crystal  symmetry  case  method  result
calcite-type iron borate  -  neutral iron vacancy, 40-atom cell  DFT (PBEsol)  mean radial displacement of the defect's first coordination shell (positive outward) 0.227 Å; maximum host-atom displacement Δr$_{max}$ 0.281 Å
Al$_{2}$Ti$_{2}$GeO$_{9}$  C2/m, No. 12  -  HISS  theoretical largest gap near E$_{F}$ 4.783 eV; theoretical E$_{LUMO}$ − E$_{HOMO}$ 4.783 eV